Simulation summary

Sn₂Si₅Ge₇ (Imm2, #44) (Imm2 order with 48% unlike pairs) was studied in PBE (remark: doubtful: it includes the strain energy of another functional's geometry), where its ΔE relative to the Imm2 ordered structure (29% unlike pairs) equals -5.608 meV per atom.